Computed values

Y12Cu6Bi (space group Im-3) by DFT (r2SCAN) -> Bi 6p orbital occupancy per atom 3.9, band center ε_6p − EF of occupied Bi states -3.20 eV
BaAu2SnSe4 (space group C2221), 119Sn Mössbauer spectrum by r2SCAN+rVV10 -> Sn IS vs. CaSnO3 or SnO2 1.79 mm/s, electric quadrupole splitting at the tin nucleus -0.11 mm/s, electric field gradient Vzz at Sn 1.21 ×10²¹ V/m², Sn quadrupolar asymmetry parameter ηQ 0.96
monoclinic Ag2CuInF6 (space group P21/c) by DFT (r2SCAN) -> Ag 4d partial density of states at the Fermi level per eV per Ag atom 0.004, Cu 3d partial density of states at the Fermi level per eV per Cu atom 2.11, In 5s partial density of states at the Fermi level per eV per In atom 0.050, In 5p partial density of states at the Fermi level per eV per In atom 0.020, F 2p partial density of states at the Fermi level per eV per F atom 0.039
tetragonal LaCu2ScO2Se2 (space group P4mm) by r2SCAN shifted to the HSE06 gap -> calculated absorption edge offset above Eg 0.25 eV, direct absorption onset at α = 10 μm⁻¹ 2.58 eV, absorption coefficient at 589 nm from direct transitions 1.1 per μm, limiting efficiency of a 0.5-micrometre-thick solar cell based on the direct absorption spectrum 17.5 %
InGaSb2 (space group I-42d) by r2SCAN+rVV10 -> electron mass m* in the basal (ab) plane 0.024 m₀, electron effective mass along c 0.023 m₀ [expt.: Ga0.5In0.5Sb (alloy, F-43m): electron mass 0.065 m_e (polycrystal, 1.2e+19 carriers per cm³, 300 K, n-type, infrared reflectivity), electron mass 0.029 m_e (polycrystal, 3.1e+17 carriers per cm³, 300 K, n-type)]
monoclinic Rb2UO2S2 (space group C2/m) by r2SCAN+rVV10 -> mean Bader basin volume V_Bader of Rb 26.7 Å³, mean Bader basin volume V_Bader of U 16.5 Å³, mean Bader basin volume V_Bader of O 16.5 Å³, mean Bader basin volume V_Bader of S 34.1 Å³
cubic HfFe4Cu (space group F-43m) by DFT (r2SCAN) -> magnetization 1.29 T, spin polarization ratio at the Fermi level -17 %
tetragonal VGaAl2 (space group I4/mmm) by DFT (r2SCAN) -> ρλ figure of merit along the worst transport axis 95.9 ×10⁻¹⁶ Ω m²
trigonal CsNaRe2O8 (space group P-3m1) by hybrid DFT (HSE06) -> calculated Eg 6.03 eV
orthorhombic ZrTa2P (space group Cmcm) by DFT (r2SCAN) -> ρλ figure of merit along the worst transport axis 17.8 ×10⁻¹⁶ Ω m²
tetragonal Cd2GeS4 (space group I-42m) by r2SCAN+rVV10 -> CBM effective mass 0.26 m₀
KRhH2F8 (space group P-1) by r2SCAN+rVV10 -> net magnetization 0.00 μ_B/atom
Sr7Sb3N2 (space group I4/mmm) by r2SCAN+rVV10 -> unscreened Drude ħω_p 1.76 eV, smallest principal value of unscreened ħω_p 0.82 eV, lowest plasmon excitation energy 10.20 eV, solar absorptance of an opaque sample 75 %, luminous transmittance T_lum for a 10 nm thin film 74 %, width of the hyperbolic region 0.00 eV
rhombohedral Ba3(PO4)2 (barium phosphate) (space group R-3m) by r2SCAN + SOC -> spin splitting ΔEVB 0.00 meV, α (VB spin splitting) 0.00 eV Å, SOC-induced conduction-band spin splitting 0.00 meV, spin-splitting parameter α of the conduction band 0.00 eV Å
Na6Cd7S10 (space group Cm) by DFT (r2SCAN) -> formation enthalpy -1.00 eV/atom
monoclinic SrLa2IrO6 (space group P21/c) by hybrid DFT (HSE06) -> largest sphere-integrated Ir moment magnitude 0.53 μ_B